monoclinic Ba3YN3 in P21/m, No. 11; r²SCAN; volume per atom: 23.5 Å3/atom